Calculated properties

InGa2AlSb2As2 [Cm, no. 8] | PBEsol | shear modulus (VRH average): 31.22 GPa | polycrystalline Young's modulus (Hill): 78.97 GPa | Poisson's ratio (Hill): 0.265 | empirical Vickers hardness estimate: 4.714 GPa | polycrystalline longitudinal sound velocity: 4.334 km s⁻¹ | vt (polycrystal): 2.451 km s⁻¹
InAl3P3Sb [P3m1, no. 156] | MACE-MPA-0 (machine-learned potential) | shear modulus (VRH average): 32.40 GPa | polycrystalline Young's modulus (Hill): 84.71 GPa | elastic constant C11: 115.5 GPa | elastic constant C12: 55.98 GPa | elastic constant C13: 44.92 GPa | elastic constant C33: 136.2 GPa
intermetallic Ta4NbV2 [Cmmm, no. 65] | PET-OMAD-S (machine-learned potential) | shear modulus (VRH average): 53.15 GPa | polycrystalline Young's modulus (Hill): 145.0 GPa | Γ-point frequency of the computational cell's topmost phonon branch: 306.4 cm^-1 | alloy formation enthalpy from the P6/mmm parent compounds Ta4V3 and Ta4Nb3: 2.796 meV atom⁻¹ | Poisson's ratio (Hill): 0.364 | polycrystalline longitudinal sound velocity: 4.340 km s⁻¹
Ag2AlBO4 [I-4, no. 82] | SevenNet-0 (machine-learned potential) | shear modulus (VRH average): 37.04 GPa | polycrystalline Young's modulus (Hill): 102.1 GPa | elastic constant C11: 208.8 GPa | elastic constant C12: 104.4 GPa | elastic constant C13: 121.5 GPa | elastic constant C33: 158.9 GPa